DFT results

Q: What does DFT (LDA) give for RuTa₂Ti₂ (No. 139)?
A: The DOS within ~0.2 eV of EF is 1.201 states/eV per atom.

Task: estimate the HISS result for In3Al4P7 (R3m) (+2.4% uniaxial strain along [1-100]).
Answer: calculated band-gap energy 2.15 eV